Calculated properties

crystal & case & method & remark & C 1s binding energy (referenced to the vacuum level of the adsorbate-free surface, calibrated to one measured line) [eV] \\
\hline
amorphous HfO$_{2}$ with 6.7 OH groups/nm² & C atom (bonded to 2 H, N and C) of intact adsorbed HNEtMe, surface coverage 0.84 nm⁻² & PBEsol ΔSCF on r2SCAN+rVV10 geometries & its lab check passed, but had no case like this; one small patch, and a learned potential made the glass & 290.62 \\
amorphous SiO2 with 2.1 OSiMe3 and 2.1 OH per nm² & C atom (in C5H8O2; bonded to 2 C and O) of reacted acetylacetone (enol) (turned into C6H11O2 (with CH3 from the slab, on Si)), coverage 0.69 per nm² & HSE06 ΔSCF on r2SCAN+rVV10 geometries & its lab check passed, but had no case like this; one small patch, and a learned potential made the glass; the surface is metastable, as it has a lower form; other products may be lower & 291.13 \\